Computed values

formula  space group  case  method  result
MgNi2Al  P4/mmm, #123  +2.25% strain along the [110] axis, no transverse cell relaxation  HSE12s  lowest q = 0 optical phonon frequency ν_opt (minus sign if imaginary) 151.3 cm⁻¹
PbSn3Se4  Cmmm, #65  -  r2SCAN  mean atomic volume 27.7 Å³/atom